## Rh in Fm-3m, free-standing 0.66 nm thick (111) film, 3 atomic layers, with 8 O atoms/nm² adsorbed in an ordered layer on the top face
PBEsol on rescaled r2SCAN geometries results
remark: not checked against measurements
energy of adsorption per oxygen atom from 1/2 O2, negative when bound, neglecting zero-point vibrations: -1.93 eV

## monolayer SnSe in the SnS structure, biaxial strain ε = +2%, relaxation started from a polar configuration
HSE06 on r2SCAN+rVV10 geometries results
remark: not checked against measurements
calculated energy gap: 1.8 eV

## β-Si3N4, oxygen–boron defect pair (O_{N}–B_{Si}), 0 charge state, on the 3-fold coordinated N site (N–Si = 1.73 Å)
r2SCAN results
average Bader charge of 3 N atoms 2.0 Å from the defect center: -2.27 e
Bader charge on a single Si atom at 2.4 Å from the defect centre: 3.12 e
Bader charge on a single Si atom at 2.5 Å from the defect centre: 3.12 e
Bader charge on a single N atom at 2.9 Å from the defect centre: -2.31 e
average Bader charge of 2 N atoms 3.1 Å from the defect center: -2.31 e
Bader charge on a single Si atom at 3.2 Å from the defect centre: 3.08 e

## amorphous In-Ga-O with In:Ga = 1:1, O atom (bonded to 2 In and 1 Ga; 3.29 Å from the defect) at an O vacancy (charge 0; the missing O was bonded to 3 In; nearest metals In at 1.8 Å, In at 2.0 Å, In at 2.0 Å, Ga at 3.2 Å and In at 3.6 Å)
LAK on r2SCAN geometries results
remark: such values missed their lab check; a learned potential made the glass
¹⁷O quadrupolar coupling constant C_Q: 3.42 MHz

## rutile SnO2, nickel dopant on a tin site (Ni_{Sn}), uncharged defects, concentration 1×10^20 cm^-3
PBEsol (partly with r2SCAN force constants) + T-matrix and Boltzmann transport results
remark: the same calculation in r2SCAN missed its lab check
average phonon-defect scattering rate at 1.5 THz due to force-constant changes only: 0.49 ns⁻¹
average phonon-defect scattering rate at 2 THz due to force-constant changes only: 1.7 ns⁻¹
average phonon-defect scattering rate at 3 THz due to force-constant changes only: 40 ns⁻¹
average phonon-defect scattering rate at 4 THz due to force-constant changes only: 62 ns⁻¹
average phonon-defect scattering rate at 6 THz due to force-constant changes only: 64 ns⁻¹
average phonon-defect scattering rate at 8 THz due to force-constant changes only: 57 ns⁻¹

## gaseous HfMeF2⁻, singlet, anion of: difluoro(methyl)hafnium
ωB97X-D3(BJ) results
r(Hf-C): 2.253 Å
Hf–F interatomic distance (central atom to ligand): 1.950 Å
θ_min(C–Hf–F): 115 °
largest ∠C–Hf–F: 120 °
angle between two Hf–F bonds: 125 °

## ZnO in No. 186, slip by 1/3[-12-10] on the (10-10) plane, slip plane in the smaller of the interplanar spacings, 0.93 Å
LDA on r2SCAN geometries results
remark: not checked against measurements
unstable SFE with both in-plane and out-of-plane relaxation: 1617 mJ/m²

## sinoite (Si2N2O), titanium dopant on a silicon site (Ti_{Si}), charge -1, spin 1/2, about C1 symmetry, nucleus: O with 1 Si at 1.59 Å and 1 Ti at 1.84 Å, 1.84 Å from the atom with the most spin
HSE06 results
smallest-magnitude principal value of the ¹⁷O hyperfine tensor: 2.90 MHz
¹⁷O principal hyperfine coupling constant (middle by magnitude): 5.52 MHz
principal component of A(¹⁷O) with the largest absolute value: 8.24 MHz
A_iso^core(¹⁷O): -0.68 MHz

## amorphous SiO2 surface with an OH density of 4.1 nm⁻², reaction O-H* + SiMe3(NHSiMe3) → O-SiMe3* + SiMe3(NH2) (SiMe3(NHSiMe3) = hexamethyldisilazane), A = 1.45 nm², P = 10 Pa
transition-state theory on HSE06-D3(BJ)//r2SCAN+rVV10 results
remark: not checked against measurements; one patch of a glass that a learned potential made; the reference surface relaxed to a lower form; the slab has a lower form
log10 of the desorption rate constant of the gaseous product in s⁻¹ at 250 °C: 12.6

## amorphous InGaZnO4 of low density (5.24 g/cm³), O atom (bonded to 3 In; 3.97 Å from the defect) at interstitial H (charge -1; as a hydroxyl; nearest metals Zn at 2.4 Å, In at 2.6 Å, In at 3.0 Å, Ga at 3.2 Å and Ga at 3.2 Å)
r2SCAN results
remark: such values missed their lab check; a learned potential made the glass; metals trap two of the electrons, and in HSE06 such forms are almost never as stable as charge +1; includes a lasting rearrangement of the glass
¹⁷O quadrupolar coupling constant C_Q: 5.52 MHz
electric field gradient asymmetry parameter: 0.16

## intermediate species in the vapor-phase ligand exchange of SiBr4 with AlH(CH3)2 producing SiHBr3 and Al(CH3)2Br, singlet spin state, old bonds retained alongside the new
ωB97X-D3(BJ) results
distance between the Si and Br atoms whose bond is broken in the reaction: 2.37 Å
Mayer bond order (MBO) of the Si–Br bond cleaved during the reaction: 0.81
distance between the Al and H atoms whose bond is broken in the reaction: 1.70 Å
Mayer bond order (MBO) of the Al–H bond cleaved during the reaction: 0.40
Si-H internuclear distance for the bond formed in going from reactants to products: 1.62 Å
Mayer bond order (MBO) of the Si–H bond created during the reaction: 0.53

## wz-AlN:Be,Ge with 25% Be and 25% Ge as percentages of all cation sites, cell and ions relaxed to zero stress, one Al24Be12Ge12N48 SQS cell, single ferroelectric domain
r2SCAN+rVV10 results
remark: not checked against measurements
stiffness matrix element C11: 392 GPa
stiffness matrix element C12: 123 GPa
stiffness matrix element C13: 94 GPa
stiffness matrix element C33: 404 GPa
stiffness matrix element C44: 118 GPa

## SiH3(NMe2) adsorbed on bare NiSi(010), in the setting Pnma, whose b is the shortest axis, coverage 0.89 per nm², intact
vdW-DF2 results
remark: not checked against measurements; the thin slab distorts; the surface is metastable, as it has a lower form
E_ads (negative for stable adsorption): -0.37 eV

## reaction 10/3 Al3Ti(s) + TiF4(g) → 13/3 TiAl2(s) + 4/3 AlF3(s)
RPBE//rev-vdW-DF2 results
remark: this method missed its lab check, putting depositions too far uphill
E_elec(products) − E_elec(reactants): -1.82 eV
free energy of reaction, ΔGr, at 200 °C and a partial pressure of 1 bar for each gas: -0.63 eV
free energy of reaction, ΔGr, at 300 °C and a partial pressure of 1 bar for each gas: -0.40 eV
free energy of reaction, ΔGr, at 400 °C and a partial pressure of 1 bar for each gas: -0.18 eV

## HfO2:Sn (Pca2₁, Sn on 18.8% of cation sites), unstressed, disorder represented by a single Hf26Sn6O64 quasirandom cell
r2SCAN+rVV10 results
mean static relative permittivity at constant strain: 21.4
clamped static relative permittivity along a (long axis): 18.0
constant-strain static dielectric constant, b-axis component: 22.5
static dielectric constant along the polar c axis at fixed strain: 23.8

## bare Ru(0001) slab, adsorbed product of the step C5H5* → C5H4* + H* (earlier: Cp is adsorbed alone), adsorbate coverage of 0.99 per nm²
r2SCAN on r2SCAN+rVV10 geometries results
remark: the product may have lower forms
Φ_(surface+adsorbate): 4.42 eV

## TiB2 in No. 191, nickel diffusing interstitially
RPBE on r2SCAN geometries results
remark: not checked against measurements
in-plane migration barrier, (001) plane: 0.38 eV
upper bound on the barrier to 3D long-range migration, Em: 1.43 eV

## first intermediate in the aqueous cleavage of the Si-Si bond of Si(OH)F-Si on an edge of a ten-atom cage cut from silicon and capped with H, as on a (100) face (a cluster model of silicon) by OH⁻, 3 further explicit waters, etchant at 1 mol/L, associative path; at this point: adduct
B3LYP-D4/C-PCM results
Si(central)–Si(leaving) bond length: 2.465 Å

## regular O site near the interface of a-Al2O3 deposited on bixbyite In2O3(001), 3.1 Å into the amorphous Al2O3 from interface 2, total charge +1, reaction: O-H → H on another O, sought towards the channel's middle
HISS results
remark: one path at one site in one model; may include a change elsewhere in the stack; not checked against measurements
Ea (forward): 0.73 eV

## cubic diamond (C), substitutional hydrogen (H_{C}), charge state 0, 1 unpaired spin, H displaced from the lattice site
HSE06 results
remark: its small supercell probably lowers the symmetry; from a small supercell, whose images affect the defect strongly
d(H–C) for the nearest C atom among the neighbours of H and of its original site: 1.07 Å
longitudinal spring constant between hydrogen and its nearest carbon atom among the neighbors of its relaxed and initial positions: 29.5 eV/Å²
hydrogen–carbon separation (2nd closest C atom neighbouring H or its initial position): 1.94 Å
H–C stretching force constant for the 2nd nearest C atom among the neighbors of H and of its initial site: 1.3 eV/Å²
H–C distance for the 3rd nearest C atom among the neighbors of H and of its initial site: 1.94 Å
H–C stretching force constant for the 3rd nearest C among the neighbors of H and of its initial site: 0.3 eV/Å²

## β-Ga2O3 in No. 12, hydrogen–indium defect pair (H_{i}–In_{Ga}), charge +1, at a 6-fold site of Ga, C1 symmetry, local vibrational mode: the highest of 3, mainly a stretch of O-H
PBEsol at r2SCAN's lattice results
remark: rough, as the stretch pulls hard on its neighbours
harmonic mode frequency ω (80-site supercell, Brillouin zone sampled at one point): 2676 cm⁻¹

## zinc-blende SiC (3C, F-43m) with 3.7% Al substitution on the C sublattice (1.8×10²¹ dopants/cm³), regularly spaced neutral dopants, constrained to the pristine r2SCAN cell, no SO coupling
LAK on r2SCAN geometries results
remark: not checked against measurements; the valence band edge is ill-defined
calculated mean energy of the lowest minority-spin impurity band in the gap (above the valence band edge): 0.93 eV
calculated bottom of the lowest minority-spin impurity band in the gap (above the valence band edge): 0.50 eV
calculated top of the lowest minority-spin impurity band in the gap (above the valence band edge): 1.94 eV
degree of occupation of the lowest minority-spin impurity band in the forbidden gap: 95 %
share on Al of the lowest minority-spin impurity band in the gap: 22 %
projection of the lowest minority-spin in-gap impurity band onto the atoms adjacent to Al: 36 %

## bixbyite Y2O3, fluorine dopant on an oxygen site (F_{O})
DD-RSH-CAM results
remark: a lower state may be missing; this method missed its lab check on levels
emission FWHM at 300 K for hole capture in charge state 0: 0.72 eV

## I atom elimination from InCl2I upon gas-phase electron capture to leave the InCl2⁻ anion
CCSD(T)//ωB97X-D3(BJ) results
remark: not checked against measurements
thermochemical threshold Eth(0 K): -0.75 eV